Computed values

crystal & space group & case & theory & remark & result \\
\hline
triclinic Ta7Nb7V7C12P2 & P1 & middle pair & r2SCAN & doubtful: the reference from which the result counts may be unsound & E_int of the pair (< 0 for attraction) -0.117 eV \\
monoclinic Hf6Zr2C3N5 & Cm & neutral zirconium-on-hafnium antisite defect (Zr(Hf)) (site 1 of 6), 48-atom cell, from the pure elements & HSE06 & doubtful: it includes the strain energy of another functional's geometry & ΔE_f -0.23 eV \\
orthorhombic Y2GaTe (0 0 1) surface & Cmcm & 8.2 Å film & LDA & - & electronic DOS in a window of about ±0.2 eV centered on the Fermi energy 0.893 states/eV per atom \\
Cu2HgSiS4 & Pmn21 & Ru substituting for Cu, 1 in 8 & MS-B86bl & - & net spin magnetic moment per cell 3 μB; max. atomic spin moment m_s 1.933 μB \\
SrRuO3 & I4/mcm & Hf substituting for Sr, 1 in 8 & HSE06 & - & electronic DOS in a window of about ±0.4 eV centered on the Fermi energy 0.088 states/eV per atom; degree of spin polarisation around E_F -99.96 %; net spin magnetic moment per cell 14 μB; max. atomic spin moment m_s 1.144 μB \\
tetragonal ScVAu4 & P4/mmm & - & PET-OMat-S (machine-learned potential) & without LO-TO splitting & highest-frequency Γ mode without LO–TO splitting 229 cm^-1 \\
orthorhombic Pd3Hg4 & Immm & - & WC & - & calculated energy band gap 0.00 eV \\
HgGa4Sb4Se & R3m & - & HSE06 & - & calculated max. energy gap near E_F 0.522 eV; calculated gap between the highest occupied and lowest unoccupied levels 0.522 eV \\
trigonal HfPt2S3Se3 & P3m1 & phosphorus at the sulfur position (P(S)) (site 1 of 3), 1 in 12 & rVV10 & - & substitution energy E_sub 0.63 eV \\
monoclinic ordered InP0.75As0.125Sb0.125 & Pm & - & HSE06 & - & calculated max. energy gap near E_F 0.485 eV; calculated gap between the highest occupied and lowest unoccupied levels 0.485 eV \\
HfCo6Si6 & P6/mmm & Fe substituting for Co, 16.7% Fe & SCAN & - & electronic DOS in a window of about ±0.4 eV centered on the Fermi energy 0.490 states/eV per atom; degree of spin polarisation around E_F -13.95 %; net spin magnetic moment per cell 2.174 μB; max. atomic spin moment m_s 1.602 μB \\
copper metagermanate & - & neutral oxygen vacancy defect (Vac(O)) (site 2 of 3) in a sheet, 30-atom cell & HSE12 & not the ground state & calculated gap between the highest occupied and lowest unoccupied levels 2.479 eV; net spin magnetic moment per cell 6 μB; max. atomic spin moment m_s 0.785 μB \\
RhCu2Al4 & Cmmm & Ag substituting for Cu, 1 in 8 & LDA & - & electronic DOS in a window of about ±0.4 eV centered on the Fermi energy 0.231 states/eV per atom \\
Ta2Mo3 & P4/mmm & (101) surface, 12.5 Å film & r²SCAN+SOC & - & calculated energy band gap 0.00 eV \\
Ca2PbI6 & P-31m & sheet, 1 layer & vdW-DF3-opt1 & - & calculated E_g (direct) 3.568 eV \\
monoclinic ZrTi2O6 & C2 & neutral zirconium-on-titanium antisite defect (Zr(Ti)), 36-atom cell & DD-r²SCANH & - & calculated max. energy gap near E_F 7.368 eV; calculated gap between the highest occupied and lowest unoccupied levels 7.368 eV \\